Calculated properties

- ScNiAl₄ (space group #11), (110) surface, 7.6 Å film: AM05 density of electronic states g(E) within roughly 0.2 eV on either side of the Fermi level 0.573 states/eV per atom
- BaPtSi₃ (space group #107), (100) surface, 8.8 Å film: PBEsol surface formation energy 0.99 J/m2
- Rb₄Mg₄BiAs₃ (space group #107): PBEsol electron effective mass m* 0.11 m₀
- BaLaNO (space group #26), neutral N vacancy, 32-atom cell: PBEsol M_tot per cell 1 Bohr magnetons, maximum atom-resolved spin moment 0.021 Bohr magnetons
- Ca₃CuN₂O (space group #123), (110) surface, 9.8 Å film: HISS WF 3.39 eV
- SrAg2Al5 (space group Immm), neutral Al vacancy (2-fold site), 32-atom cell, from the pure elements: PET-OMAD-S (machine-learned potential) formation energy E_f 0.81 eV
- La₄Bi₂AsTe (space group #10): r2SCAN+D3(BJ) density of electronic states g(E) within roughly 0.4 eV on either side of the Fermi level 0.338 states/eV per atom
- cementite-type Cr₃C: PBEsol formation energy per atom -0.16 eV/atom
- SrCaSiO₄ (calcium strontium orthosilicate) (space group #11), Si-site Al, 1 in 4: r2SCAN M_tot per cell 1 Bohr magnetons, maximum atom-resolved spin moment 0.611 Bohr magnetons
- PbSn2S2Se (space group Cmc21): PET-MAD-S 1.6 (machine-learned potential) V/N 28.6 Å^3/atom
- CaCoNiSi2 (space group I-4m2), neutral Ca vacancy, 25-atom cell, from the pure elements: OFR2 (remark: doubtful: it includes the strain energy of another functional's geometry) formation energy E_f 3.44 eV
- La2Rh3CuGa4 (space group P-4m2), Pt substituting for Rh (4-fold site), 16.7% Pt: PBEsol density of electronic states g(E) within roughly 0.4 eV on either side of the Fermi level 0.691 states/eV per atom